Simulation summary

Ge3Si3N8 (space group C2), neutral Ge vacancy (site 2 of 2), 28-atom cell | PBEsol | average displacement of first-nearest-neighbor atoms away from the defect site 0.069 Å | maximum displacement of a host atom from its unrelaxed position 0.154 Å
rhombohedral ordered CdS₀.₅Se₀.₅ (space group R3m), neutral antisite selenium on the sulfur sublattice, cell size N_atoms = 28 | PBEsol | average displacement of first-nearest-neighbor atoms away from the defect site 0.087 Å | maximum displacement of a host atom from its unrelaxed position 0.089 Å
rock salt LiBr (space group Fm-3m), neutral bromine vacancy, cell size N_atoms = 54 | r2SCAN | average displacement of first-nearest-neighbor atoms away from the defect site -0.052 Å | maximum displacement of a host atom from its unrelaxed position 0.052 Å
PdSb2 (space group Pa-3), neutral Sb-on-Pd antisite, 24-atom cell | PBEsol | average displacement of first-nearest-neighbor atoms away from the defect site 0.209 Å | maximum displacement of a host atom from its unrelaxed position 0.209 Å
monoclinic ordered Ge₀.₂₅Si₀.₇₅O₂ (space group P2/m), neutral antisite silicon on the germanium sublattice, cell size N_atoms = 48 | r2SCAN | average displacement of first-nearest-neighbor atoms away from the defect site -0.070 Å | maximum displacement of a host atom from its unrelaxed position 0.080 Å
orthorhombic ordered Mg₀.₃₇₅Zn₀.₆₂₅O (space group Amm2), neutral magnesium vacancy (site 2 of 2), cell size N_atoms = 32 | LDA | average displacement of first-nearest-neighbor atoms away from the defect site 0.221 Å | maximum displacement of a host atom from its unrelaxed position 0.297 Å
tetragonal ordered W₀.₅Mo₀.₅O₃ (space group P4mm), neutral molybdenum vacancy, cell size N_atoms = 32 | PBEsol | average displacement of first-nearest-neighbor atoms away from the defect site -0.141 Å | maximum displacement of a host atom from its unrelaxed position 0.876 Å
Al2AsSb (space group R3m), neutral Sb vacancy, 28-atom cell | PBE | average displacement of first-nearest-neighbor atoms away from the defect site -0.292 Å | maximum displacement of a host atom from its unrelaxed position 0.629 Å
monoclinic SnGeSeTe (space group Pm), neutral selenium vacancy (next to 3 Ge), cell size N_atoms = 32 | r2SCAN+rVV10 | average displacement of first-nearest-neighbor atoms away from the defect site -0.099 Å | maximum displacement of a host atom from its unrelaxed position 0.862 Å
hexagonal zirconium molybdenum nitride (ZrMoN₂) (space group P-6m2), neutral nitrogen vacancy (next to 3 Mo and 2 Zr), cell size N_atoms = 32 | PBEsol | average displacement of first-nearest-neighbor atoms away from the defect site 0.079 Å | maximum displacement of a host atom from its unrelaxed position 0.136 Å
BiSbO4 (space group Cmmm), neutral O vacancy (2-fold site), 24-atom cell | r2SCAN | average displacement of first-nearest-neighbor atoms away from the defect site 0.162 Å | maximum displacement of a host atom from its unrelaxed position 0.486 Å
monoclinic ordered Si₂.₅Ge₀.₅N₄ (space group Pm), neutral silicon vacancy (site 5 of 5), cell size N_atoms = 28 | PBE | average displacement of first-nearest-neighbor atoms away from the defect site 0.174 Å | maximum displacement of a host atom from its unrelaxed position 0.236 Å
orthorhombic ordered Ga₀.₂Al₀.₈P (space group Imm2), neutral antisite phosphorus on the aluminum sublattice (site 2 of 2), cell size N_atoms = 30 | r2SCAN | average displacement of first-nearest-neighbor atoms away from the defect site 0.042 Å | maximum displacement of a host atom from its unrelaxed position 0.053 Å
hexagonal zirconium molybdenum selenide (ZrMoSe₄) (space group P-6m2), neutral antisite zirconium on the molybdenum sublattice, cell size N_atoms = 24 | r2SCAN+rVV10 | average displacement of first-nearest-neighbor atoms away from the defect site 0.088 Å | maximum displacement of a host atom from its unrelaxed position 0.091 Å
tetragonal Ag₆InSn intermetallic (space group P4/mmm), neutral silver vacancy (next to 8 Ag, 2 In and 2 Sn), cell size N_atoms = 32 | PBEsol | average displacement of first-nearest-neighbor atoms away from the defect site -0.036 Å | maximum displacement of a host atom from its unrelaxed position 0.107 Å
hexagonal Ni₂Al₅ intermetallic (space group P6₃/mmc), neutral aluminum vacancy (next to 8 Al and 3 Ni), cell size N_atoms = 28 | PBE | average displacement of first-nearest-neighbor atoms away from the defect site -0.027 Å | maximum displacement of a host atom from its unrelaxed position 0.148 Å
rhombohedral ordered Sc₀.₆Al₀.₄N (space group R-3m), neutral aluminum vacancy, cell size N_atoms = 40 | PBE | average displacement of first-nearest-neighbor atoms away from the defect site 0.116 Å | maximum displacement of a host atom from its unrelaxed position 0.120 Å
MgZn4O5 (space group R3m), neutral O vacancy (site 4 of 5), 30-atom cell | PBE | average displacement of first-nearest-neighbor atoms away from the defect site -0.187 Å | maximum displacement of a host atom from its unrelaxed position 0.261 Å
tetragonal HfGeO₄ (space group I4₁/a), neutral hafnium vacancy, cell size N_atoms = 24 | PBEsol | average displacement of first-nearest-neighbor atoms away from the defect site 0.319 Å | maximum displacement of a host atom from its unrelaxed position 0.786 Å
orthorhombic Ag₃Cu₃Sn₂ intermetallic (space group Pmm2), neutral tin vacancy (site 1 of 2), (100) biaxial strain ε = -0.75% (indexed on the ordered crystal's axes), 32 atoms per cell | LDA | average displacement of first-nearest-neighbor atoms away from the defect site -0.041 Å | maximum displacement of a host atom from its unrelaxed position 0.352 Å
rhombohedral nickel indium sulfide (Ni₃In₂S₂) (space group R-3m), neutral antisite nickel on the indium sublattice (6-fold site), cell size N_atoms = 28 | PBE | average displacement of first-nearest-neighbor atoms away from the defect site -0.013 Å | maximum displacement of a host atom from its unrelaxed position 0.043 Å
Mg5ZnO6 (space group C2/m), neutral O vacancy (next to 5 Mg and 1 Zn), 24-atom cell | PBE | average displacement of first-nearest-neighbor atoms away from the defect site -0.020 Å | maximum displacement of a host atom from its unrelaxed position 0.519 Å
orthorhombic ordered Zr₀.₅Ti₀.₅N (space group Cmmm), neutral nitrogen vacancy (site 2 of 4), cell size N_atoms = 32 | r2SCAN | average displacement of first-nearest-neighbor atoms away from the defect site 0.052 Å | maximum displacement of a host atom from its unrelaxed position 0.103 Å
rock salt AlAs (space group Fm-3m), neutral arsenic vacancy, cell size N_atoms = 54 | r2SCAN | average displacement of first-nearest-neighbor atoms away from the defect site 0.237 Å | maximum displacement of a host atom from its unrelaxed position 0.237 Å
HfZrSi2O8 (space group I-4), neutral Hf-on-Si antisite (site 2 of 2), 24-atom cell | PBE | average displacement of first-nearest-neighbor atoms away from the defect site 0.271 Å | maximum displacement of a host atom from its unrelaxed position 0.276 Å
tetragonal Y₂PCl₃ (space group P4/mmm), neutral phosphorus vacancy, cell size N_atoms = 24 | PBEsol | average displacement of first-nearest-neighbor atoms away from the defect site 0.181 Å | maximum displacement of a host atom from its unrelaxed position 0.181 Å
trigonal scandium aluminum indium nitride (Sc₃AlIn₂N₆) (space group P31m), neutral scandium vacancy, cell size N_atoms = 36 | r2SCAN | average displacement of first-nearest-neighbor atoms away from the defect site 0.151 Å | maximum displacement of a host atom from its unrelaxed position 0.221 Å
cubic SrTiO3 (space group Pm-3m), neutral O vacancy, 40-atom cell | r2SCAN | average displacement of first-nearest-neighbor atoms away from the defect site 0.078 Å | maximum displacement of a host atom from its unrelaxed position 0.105 Å
cubic cadmium zinc aluminum oxide (CdZnAl₄O₈) (space group F-43m), neutral aluminum vacancy, cell size N_atoms = 28 | r2SCAN | average displacement of first-nearest-neighbor atoms away from the defect site 0.220 Å | maximum displacement of a host atom from its unrelaxed position 0.293 Å
orthorhombic ordered NbAs₀.₅P₀.₅ (space group Imm2), neutral arsenic vacancy, 36-atom supercell at -0.75% (001) epitaxial strain, {001} in tetragonal indexing | PBEsol | average displacement of first-nearest-neighbor atoms away from the defect site -0.021 Å | maximum displacement of a host atom from its unrelaxed position 0.041 Å
BaHCl (space group P4/nmm), neutral Cl vacancy, 24-atom cell | PBEsol | average displacement of first-nearest-neighbor atoms away from the defect site -0.006 Å | maximum displacement of a host atom from its unrelaxed position 0.024 Å
CsCl-type OsZr, neutral antisite zirconium on the osmium sublattice, cell size N_atoms = 32 | PBE | average displacement of first-nearest-neighbor atoms away from the defect site 0.054 Å | maximum displacement of a host atom from its unrelaxed position 0.054 Å